First-principles data

r2SCAN meta-GGA run on Ni2Hf2P3 (100) surface in #12, no spin finished: γ_surf = 1.09 J/m²
r2SCAN meta-GGA run on dicalcium uranate (21-1) surface in #14 finished: ionization potential = 5.64 eV